First-principles data

Compound; Space group; Case; Method; Remark; Result; measured
a-GaZnO (Ga:Zn = 5:1); -; "Ga atom (bonded to 4 O; to 5 O without the defect; 1.69 Å from the defect) at an O vacancy with one H 4.0 Å away (charge +1; as H on metal; the missing O was bonded to 3 Ga; the metals nearest to the vacant site are Ga at 1.7 Å, Ga at 2.1 Å, Ga at 2.4 Å, Ga at 3.0 Å and Ga at 3.4 Å)"; r2SCAN; "such values missed their lab check; a learned potential made the glass; includes a lasting rearrangement of the glass"; "quadrupole coupling C_Q of ⁷¹Ga 17.1 MHz; field-gradient asymmetry η 0.18"; -
Y/Cl co-substituted polar orthorhombic ZrO2, Y at 3.12% of the cation sublattice and Cl at 1.56% of the anion sublattice; -; no applied stress, one quasirandom Zr31YO63Cl supercell, single-domain homogeneous reversal, Pbcm-mediated, O crossing from one side of the cation planes to the other; LDA; not checked against measurements; "switching barrier 125.6 meV per formula unit; energy of the reversed state relative to the start, with the dopants left in place 4.6 meV per formula unit; spontaneous polarization (half the charge switched along c) 64.1 μC/cm²"; -
a shorted capacitor of polar (Pca21) Hf0.5Zr0.5O2 (001) between RuAl(110) electrodes; -; 8 cation planes thick, ordered alloy, CsCl-type RuAl strained to fit the film, abrupt single-domain model, polarization counted from cubic fluorite, with 1/2 F added for each outermost cation at its top interface; spin-polarized r²SCAN+rVV10 on geometries relaxed without spin; not checked against measurements; energy difference between the polarities (polarized up minus down) -0.35 J/m²; -
wurtzite GaN; P63mc; Li on Ga's site next to Sc on Ga's site, charge -1, spin 1/2, about C1 symmetry, nucleus: Ga with 4 N at 1.93 to 1.95 Å, 1.94 Å from the atom with the most spin, the lower in isotropic coupling's size of 2 such; HSE06; the isotropic part lacks core polarization; "principal ⁶⁹Ga hyperfine value (smallest in size) -98.7 MHz; principal ⁶⁹Ga hyperfine value (middle in size) -99.4 MHz; principal ⁶⁹Ga hyperfine value (largest in size) -101 MHz"; -
oxidation of the Si–H bond in the silicon cluster model SiH(SiH3)2–H by aqueous H2O2; -; no further explicit waters, etchant at 1 mol/L, one-step oxidation; LC-ωPBE-D3(BJ)/SMD//B3LYP-D4; this method missed its lab check; "Gibbs energy of the reactant complex relative to the separated reactants (25 °C) 24.5 kJ/mol; Gibbs energy of the transition state relative to the separated reactants (Si-O forms, H-O forms, Si-H breaks and O-O breaks, 25 °C) 188.4 kJ/mol; Gibbs energy of the product complex relative to the separated reactants (25 °C) -393.4 kJ/mol"; -
cubic AlSb; -; Sb-site Se; HSE06; "spin-orbit coupling matters here, and is left out; this method missed its lab check"; "transition level above valence band (+1/0) 1.56 eV; transition level below conduction band (+1/0) 0.20 eV"; AlSb (F-43m): defect level below the conduction band = 0.16 eV (for Se, donor)
periclase (MgO); -; Mg-site Hf, charge +1, spin 1/2, about D4h symmetry, nucleus: Mg with 6 O at 2.08 to 2.14 Å, 3.02 Å from the atom with the most spin, mean of 4 alike; DD-PBE0 on HSE06 geometries; -; "quadrupole coupling eQVzz/h of ²⁵Mg 1.18 MHz; net spin on the atom (in its Voronoi cell) 0.010 electrons"; -
zinc-blende InP; F-43m, No. 216; P-site B, neutral charge state, spin moment 2 μ_B, defect density 1×10²⁰ cm⁻³; PBEsol (partly with r²SCAN force constants) + T-matrix and Boltzmann transport; "the same calculation in r2SCAN missed its lab check; leaves out scattering by the defect's spin or reorientation; rough, as its electronic state depends on the k-points; sensitive to a small gap between the defect's levels"; "lattice thermal conductivity at 200 K 29.5 W/(m K); lattice thermal conductivity at 400 K 16.5 W/(m K); lattice thermal conductivity at 600 K 11.4 W/(m K)"; -
isolated Cu adatom on Ag(111) under 1.5% biaxial tensile strain; -; -; PBEsol; not checked against measurements; hopping diffusion barrier in the easiest direction 0.091 eV; -
pristine Ru(0001); -; "band of the skeletal bend at CH bonded to two C and Ru (the lower in wavenumber of 2 such; one mode per cell) at the reacting site before the step C5H5* → C5H4* + H* (earlier: Cp is adsorbed alone), A_cell = 1.0 nm²"; PBEsol; not checked against measurements; infrared intensity (per cell, field normal to the surface) 0.0 km/mol; -
Cl-terminated m-HfO2(-111) (9.2 Cl nm⁻²); -; reaction Hf* + 4 Cl* + 2 PF3(g) → Hf vacancy + HfCl4(PF3)2(g) at a top Hf atom (originally bonded to 4 O and 3 Cl), A = 1.31 nm² per surface cell; r²SCAN+rVV10; "not checked against measurements; includes the strain of a crowded layer; may include a rearrangement of the surface"; overall reaction energy per atom removed 0.86 eV; -
Co; Fm-3m, No. 225; step running along the [010] direction on the (100) facet, Co atom coordinated by 8 atoms within 2.94 Å, non-reconstructed (301) vicinal with single-height steps separating terraces of width 5.2 Å; PBEsol; -; "outward displacement from the bulk site (normal to the vicinal surface) -0.08 Å; mean change in its bond lengths from the bulk -1.6 %; centre of its occupied d states (relative to the Fermi level) -2.06 eV; atomic magnetic moment 1.77 μB"; -
SiCl3OC(CH3)(CHC(CH3)(O)) adsorbed on Sc/Si-terminated ScSi(010) (axes c < a < b); -; -; r²SCAN+rVV10//rev-vdW-DF2; "the same calculation in rev-vdW-DF2 missed its lab check; a lower, chelated state may have been missed"; "adsorption energy (negative if bound) -3.50 eV; formation energy (against CH4(g), H2O(g), SiH4(g), HCl(g) and H2(g)) -0.47 eV"; -
(001)-oriented polar orthorhombic Hf0.5Zr0.5O2 (space group Pca2_1) between short-circuited (111)-oriented rhodium electrodes; -; 8 cation layers thick, ordered alloy, fcc Rh strained to match the film, abrupt interfaces, single domain, polarization relative to cubic fluorite; r²SCAN+rVV10; "this method missed its lab check; the electrode is strained by up to 5.4%; includes any change in the interface's bonding"; "change in the electron barrier on polarization switching (pointing away from the electrode minus toward it) -0.56 eV; effective screening length -0.041 Å"; -
InAl3P4; P-43m; Rh on Al's site, an ordered alloy; HSE06; -; "distance from the Rh atom to its nearest neighbour, P (charge +2) 2.27 Å; displacement of the Rh atom from the lattice site (charge +2) 0.01 Å; distance from the Rh atom to its nearest neighbour, P (charge +1) 2.30 Å; displacement of the Rh atom from the lattice site (charge +1) 0.02 Å; distance from the Rh atom to its nearest neighbour, P (charge 0) 2.31 Å; displacement of the Rh atom from the lattice site (charge 0) 0.10 Å"; -
H at an interstitial site in amorphous In-Al-Zn oxide (In:Al:Zn = 3:1:2 at. ratio); -; -; r2SCAN; "a learned potential made the glass; not checked against measurements; the RPA puts such levels lower in energy; some of its traps are shallow in r2SCAN, and may ionise in a larger cell"; "standard deviation over sites of the transition level (+1/-1) 0.20 eV; standard deviation over sites of the transition level (+1/-1, after any downhill hop at each charge) 0.17 eV"; -
the reactant complex of the gas-phase ligand exchange Rh(acac)(cod) + Al(CH3)2Cl → Rh(cod)Cl + Al(acac)(CH3)2; -; "singlet; acac: acetylacetonate, cod: 1,5-cyclooctadiene"; ωB97X-D3(BJ); -; "Rh-O distance (bond that the reaction breaks) 2.11 Å; Rh-O Mayer bond order (bond that the reaction breaks) 0.47; Al-Cl distance (bond that the reaction breaks) 2.20 Å; Al-Cl Mayer bond order (bond that the reaction breaks) 0.87; Rh-Cl distance (bond that the reaction forms) 2.89 Å; Rh-Cl Mayer bond order (bond that the reaction forms) 0.23"; -
Ir(111), with a quarter layer of O in fcc hollows (2×2); -; "surface Ir atom (bonded to 9 Ir, and to Cl of the adsorbate; 1.2 Å below the adsorbate-free surface's top heavy atom; one of 2 alike) beside intact adsorbed SnCl4, coverage 0.98 per nm²"; RPBE ΔSCF on r²SCAN+rVV10 geometries; "its lab check passed, but had no case like this; at best metastable, as a reacted form is lower"; "core-level Ir 4f7/2 binding energy (from the Fermi level, calibrated to one measured line) 60.49 eV; core-level Ir 4f7/2 binding-energy shift (relative to the substrate's own line) -0.32 eV"; -
bare 4H-polytype SiC(11-20); -; "Si atom (in ClH2Si; bonded to 2 H and Cl, and to C of the surface) of reacted SiH2Cl2 (split into ClH2Si (on C and Si) and Cl (on Si)), coverage 0.93 × 10¹⁴ cm⁻²"; r²SCAN ΔSCF on r²SCAN+rVV10 geometries; "not checked against measurements; other products may be lower"; "core-level Si 2p3/2 binding-energy shift (relative to Si bonded to 2 H and 2 Cl in gaseous SiH2Cl2) -1.63 eV; initial-state part of the Si 2p3/2 shift (relative to Si bonded to 2 H and 2 Cl in gaseous SiH2Cl2) 0.63 eV; final-state (screening) part of the Si 2p3/2 shift (relative to Si bonded to 2 H and 2 Cl in gaseous SiH2Cl2) -2.26 eV"; -
the reaction Mo(PF3)6* → Mo(PF3)5* + PF3* on Si-terminated hexagonal MoSi2(10-11); -; -; harmonic transition-state theory on r²SCAN+rVV10//rev-vdW-DF2; the same calculation in rev-vdW-DF2 missed its lab check on barriers; log10 of the reaction probability per collision from the gas (300 °C) -12.2; -
near-interface V_O, amorphous Al2O3 on 1L MoS2; -; 4.8 Å deep in the a-Al2O3 layer measured from interface 2, bonded to 3 Al; TASK; "one site in one model; a lower structure may be missing; the same calculation in HSE06 missed its lab check"; effective correlation energy U (charge +1) -0.26 eV; -
gas-phase abstraction from SiHCl3 by GeH3 to form SiHCl2 and GeH3Cl; -; -; transition-state theory with Eckart tunneling on PBE0-D3(BJ)//ωB97X-D3(BJ); -; "log10 of the rate constant in cm³ molecule⁻¹ s⁻¹ (100 °C, high-pressure limit) -22.4; log10 of the rate constant in cm³ molecule⁻¹ s⁻¹ (200 °C, high-pressure limit) -20.3; log10 of the rate constant in cm³ molecule⁻¹ s⁻¹ (300 °C, high-pressure limit) -18.9; log10 of the rate constant in cm³ molecule⁻¹ s⁻¹ (400 °C, high-pressure limit) -17.9"; -
LaAlO3 glass; -; reaction Al-O + H2 → Al-H + H-O of one molecule with one Al-O bond, at one 1.78 Å bond picked for a low transition state, with the attacked Al bonded to 4 O, and the leaving O to 3 Al and 1 La at angles of 91°, 92° and 175° to the bond, in the product; r²SCAN+rVV10; "a learned potential made the glass; other bonds change too; the attacked bond doesn't fully break"; "distance from the attacked Al to the leaving O 2.01 Å; distance from the attacked Al to the molecule's attacking H 1.67 Å; distance from the molecule's attacking H to the transferred H 1.84 Å; distance from the leaving O to the transferred H 0.98 Å"; -
amorphous In-Ga-Zn oxide (In:Ga:Zn = 3:1:1); -; In atom (bonded to 5 O at 2.08 to 2.29 Å), defect-free, quenched sample 6; r2SCAN; "such values missed their lab check, which had only other elements; a learned potential made the glass"; "quadrupole coupling C_Q of ¹¹⁵In -199 MHz; field-gradient asymmetry η 0.65"; -
monoclinic ZrO2; -; Zr-site In, charge +1, spin 1, about C1 symmetry, nucleus: O with 3 Zr at 2.05 to 2.18 Å, 2.7 Å from the atom with the most spin; DD-PBE0 on HSE06 geometries; a lower, rearranged state exists; "isotropic ¹⁷O hyperfine coupling a -5.76 MHz; axial ¹⁷O hyperfine coupling b (A∥ = a + 2b) -6.80 MHz; quadrupole coupling eQVzz/h of ¹⁷O -1.61 MHz; net spin on the atom (in its Voronoi cell) 0.080 electrons"; -
C; Fd-3m; S on C's site next to interstitial H, net spin 0 μB at charge +1 and 1 μB at charge 0; HISS; such values missed their lab check; "relaxation energy (charge +1, from the geometry of charge 0) 0.60 eV; Huang Rhys factor (charge +1, from the geometry of charge 0) 8.5; effective phonon energy (charge +1, along the +1/0 configuration coordinate) 71 meV; relaxation energy (charge 0, from the geometry of charge +1) 0.48 eV; Huang Rhys factor (charge 0, from the geometry of charge +1) 7.2; effective phonon energy (charge 0, along the +1/0 configuration coordinate) 66 meV"; -
zircon (ZrSiO4); -; Si-site W, each chemical potential set to the energy per atom of the pure element; rev-vdW-DF2 with HSE06 band edges; not checked against measurements; "formation energy with Fermi level in mid gap 4.71 eV; most stable charge with Fermi level in mid gap 2 e"; -
one O atom on an unsupported h-BN monolayer with a 21.8° misorientation tilt boundary of five- and seven-membered rings bearing B–B bonds; -; through-sheet diffusion saddle point, relaxed defect differs above and below, one side chosen as upper; r²SCAN+rVV10; bonds of the sheet break open; "height above the sheet's mid-plane -0.09 Å; Bader charge of O -1.63 e; magnetic moment in the PAW sphere of O 0.00 μB; shortest distance from the guest O to the sheet's B 1.31 Å; largest displacement of an atom of the sheet 0.56 Å; deformation energy of the sheet 3.50 eV"; -
a-InZnO (In:Zn = 2:1); -; "O atom (neighbours In at 2.11 Å (which has 4 O), In at 2.18 Å (6 O), In at 2.19 Å (5 O), In at 2.23 Å (5 O); 2.67 Å from the defect) at an O vacancy holding one H (charge -1; as H on metal; the missing O was bonded to 3 In; nearest metals In at 1.7 Å, In at 1.9 Å, In at 2.2 Å, In at 3.3 Å and In at 3.7 Å)"; r²SCAN ΔSCF; "not checked against measurements; a learned potential made the glass; it may ionize in a larger cell; metals trap two of the electrons, and in HSE06 such forms are almost never as stable as charge +1; without the cell's charged background, about 0.2 eV higher per unit of positive charge"; core-level O 1s binding-energy shift (relative to its element's mean in the defect-free film) 0.15 eV; -
wurtzite AlN; -; Al-site Fe, M_tot = 4 μ_B at q = +1, M_tot = 5 μ_B at q = 0; HSE06; such barriers missed their lab check, and real ones can be far lower; "classical capture barrier from the configuration-coordinate curves (hole capture at charge 0) 0.01 eV; Marcus capture barrier (hole capture at charge 0) 0.01 eV"; -
α-cristobalite SiO2(101) surface with 4.9 single silanol groups per nm²; -; "band of the bend of OH bonded to Si (mixed with the Si-O stretch of OH bonded to Si; motion of the slab's own bonds; the lower in wavenumber of 2 such; one mode per cell) at the reacting site before the step In-O-H* + HfCl4 → In-O-HfCl3* + HCl (earlier: InMe3 binds at O-H and loses Me as CH4, then H2O replaces the grafted group's Me with OH, releasing CH4 (twice)), A_cell = 1.6 nm²"; rev-vdW-DF2; not checked against measurements; infrared intensity (per cell, field normal to the surface) 24 km/mol; -
Si0.5Ge0.5(100)-(2×1), with one H on each dimer atom; -; etch step (*Ge)(*Si)(*SiH)GeH + H2O2(g) → (*Ge)(*Si)GeH(OH) + *SiH(OH) (H2O2 breaking the Ge-Si dimer bond), at the Ge that starts bonded to H at 1.54, Si at 2.40, Si at 2.46 and Ge at 2.44 Å, whose 2.46 Å bond breaks, 1.22 nm² cell; RPBE//r²SCAN+rVV10; "not checked against measurements; one random arrangement of the alloy"; reaction energy (from the separated reactants to the product) -3.83 eV; -